At the r²SCAN level, CdIBr (Pmmn) shows an electronic part of the relative permittivity (ε_el) of 4.32.